{"compound": "NiCl2(10-14) facet", "system": "ligand transfer Cl* + BBr3 → Br* + BClBr2, which hands Br to a top Ni atom (originally bonded to 5 Cl), A = 1.44 nm² per surface cell", "method": "HSE06-D3(BJ)//r2SCAN+rVV10", "remark": "not checked against measurements", "adsorption energy before reaction (negative if bound) [eV]": -0.95, "reaction energy (from the separated reactants to the separated products) [eV]": -0.28, "reaction energy (from the separated reactants to the adsorbed products, before desorption) [eV]": -0.75, "desorption energy of the gaseous product [eV]": 0.47}
{"compound": "α-cristobalite SiO2 (101) with silanol number α_OH = 4.9 nm⁻² (single silanols)", "system": "C atom (in C4H11O2Si; bonded to 3 H and C; one of 2 alike) of the adsorbed product of the step O-Si(OEt)3* → O-SiH(OEt)2* + MeCH=O (earlier: Si(OEt)4 binds at O-H and loses OEt as EtOH), θ = 0.61 nm⁻²", "method": "r2SCAN ΔSCF on r2SCAN+rVV10 geometries", "remark": "its lab check passed, but had no case like this; the product may have lower forms", "core-level C 1s binding energy (from the vacuum level of the adsorbate-free surface, calibrated to one measured line) [eV]": 290.57}
{"compound": "bare Ru(10-10)", "system": "ordered monolayer of the phosphonic acid C8H19O3P (R-PO(OH)2 → RPO3H* + ½ H2, R = octyl), 4.36 molecules per nm², 1 per cell", "method": "BEEF-vdW on rev-vdW-DF2 geometries", "remark": "not checked against measurements", "reaction energy per molecule (from the uncoated surface and the gas, negative if favourable) [eV]": -2.49, "work function of the uncoated surface [eV]": 4.96}
{"compound": "m-zirconium oxide", "system": "germanium-niobium pair (Ge_Zr–Nb_Zr), charge -2, spin 1/2, about C1 symmetry, nucleus: Zr with 7 O at 2.05 to 2.28 Å, 3.42 Å from the atom with the most spin", "method": "r2SCAN on HSE06 geometries", "remark": "not checked against measurements", "quadrupole coupling eQVzz/h of ⁹¹Zr [MHz]": -22.6}